First-principles data

## Cs2MnS2 (Ibam), P substituting for S, 12.5% P
PBEsol results
net magnetic moment of the simulation cell (spin only): 19 μ_B
highest spin moment of any atom: 4.141 μ_B